| formula | system | theory | r(Ir–N) for the bond formed in the first product [angstrom] | Mayer bond index for the Ir-N bond formed in the first product | net atomic charge of Ir in the first product by Hirshfeld partitioning [e] | length of the newly formed H–C bond in the second product [angstrom] | H–C Mayer bond order in the second product (new bond) |
|---|---|---|---|---|---|---|---|
| the gas-phase protolysis Ir(cod)Cp + N2H4 → Ir(NH2NH)(cod) + CpH | cod: 1,5-cyclooctadiene | ωB97X-D3(BJ) | 2.01 | 1.26 | 0.14 | 1.11 | 0.92 |